Calculated properties

[DFT (r2SCAN)] monoclinic HfO2, complex formed by titanium incorporated on the hafnium sublattice and a nitrogen interstitial defect, M_tot = 0 μ_B at q = -1, M_tot = 1 μ_B at q = -2, metastable state at q = -2 (remark: one charge is never the lowest (negative U); one vibration describes it poorly; the host also self-traps holes; such values missed their lab check): free-to-bound emission linewidth at 0 K (hole capture in charge state -2) = 0.41 eV
[DFT (r2SCAN)] wurtzite GaN (P63mc), vacancy of Ga next to interstitial F, net spin 1 μB at charge +1 and 2 μB at charge 0 (remark: the spin is unsure; may be a broken-symmetry spin state; the same atoms are lower as another defect; such values missed their lab check): emission linewidth at 0 K for electron capture by the +1 charge state = 0.32 eV
[HISS] monoclinic ZrO2 (P21/c), Ti on Zr's site, net spin 1 μB at charge -1 and 2 μB at charge -2 (remark: the host also self-traps holes; such values missed their lab check): free-to-bound emission linewidth at 0 K (hole capture in charge state -2) = 0.61 eV
[HISS] α-Al2O3 (R-3c, No. 167), germanium incorporated on the aluminum sublattice, M_tot = 0 μ_B at q = +1, M_tot = 1 μ_B at q = 0 (remark: one charge is never the lowest (negative U); such values missed their lab check): free-to-bound emission linewidth at 0 K (hole capture in charge state 0) = 0.90 eV
[DD-r2SCAN] zircon-type HfSiO4, lanthanum incorporated on the hafnium sublattice, M_tot = 2 μ_B at q = +1, M_tot = 1 μ_B at q = 0 (remark: such values missed their lab check): emission linewidth at 0 K for electron capture by the +1 charge state = 0.64 eV
[hybrid DFT (HSE06)] beta-Si3N4, complex formed by titanium incorporated on the silicon sublattice and a hydrogen interstitial defect, M_tot = 0 μ_B at q = -1, M_tot = 1 μ_B at q = -2 (remark: such values missed their lab check): free-to-bound emission linewidth at 0 K (hole capture in charge state -2) = 0.57 eV
[DD-r2SCAN] monoclinic Ga2O3, gold incorporated on the gallium sublattice, on Ga bonded to 6 O at 2.00 Å on average, magnetization 0 μB per cell at charge 0 and 1 μB per cell at charge -1 (remark: the host also self-traps holes; such values missed their lab check): free-to-bound emission linewidth at 0 K (hole capture in charge state -1) = 0.57 eV
[DD-r2SCAN] α-BeO, beryllium monovacancy, M_tot = 1 μ_B at q = -1, M_tot = 0 μ_B at q = -2 (remark: such values missed their lab check): emission linewidth at 0 K for electron capture by the -1 charge state = 0.98 eV, free-to-bound emission linewidth at 0 K (hole capture in charge state -2) = 0.86 eV
[DFT (r2SCAN)] 4H-SiC (P6_3mc, No. 186), complex formed by germanium incorporated on the silicon sublattice and a carbon monovacancy, hexagonal Si site plus cubic (k) C site, M(q = +1) = 1 μ_B, M(q = 0) = 0 μ_B (remark: such values missed their lab check): emission linewidth at 0 K for electron capture by the +1 charge state = 0.37 eV, free-to-bound emission linewidth at 0 K (hole capture in charge state 0) = 0.40 eV